When SnNb2S4 in R-3m is calculated with r²SCAN, the r2SCAN logarithmically averaged phonon energy ħω_log is 15.2 meV, the intrinsic London penetration depth is 81 nm, the coherence length ξ of the defect-free superconductor calculated with the r2SCAN functional is 19 nm, the superconducting gap variation over the Fermi surface (r2SCAN) is 49 % and the r2SCAN product λ⟨ω²⟩ of EPC constant and mean square phonon frequency is 492 meV².
When SrPdSi3 in I4mm is calculated with r²SCAN, the r2SCAN logarithmically averaged phonon energy ħω_log is 20.1 meV, the intrinsic London penetration depth calculated with r²SCAN is 47 nm, the coherence length ξ of the defect-free superconductor calculated with the r2SCAN functional is 249 nm, the superconducting gap variation over the Fermi surface (r2SCAN) is 47 % and the r2SCAN product λ⟨ω²⟩ of EPC constant and mean square phonon frequency is 357 meV².